formula & symmetry & method & K_0 [GPa] \\
\hline
SrCu₂SiS₃Se & P1 & r²SCAN & 45 \\
Cd₃Sc₃As₃SeS₂ & Cm & SevenNet-l3i5 (machine-learned potential) & 48 \\
CaCu₂Ga₃ & P6/mmm & PET-OMAD-S (machine-learned potential) & 75 \\
AlGaN2 & Pmc21 & PBEsol & 196 \\
Ca₆Mg₃CdAl₂ & I4mm & PET-MAD-S 1.6 (machine-learned potential) & 29 \\
BaSrSn & F-43m & PET-OMat-S (machine-learned potential) & 22 \\
Ti3W2Zn & Cmmm & PBEsol & 169 \\
Cd₂YSi₂ & I4/mmm & PBEsol & 82 \\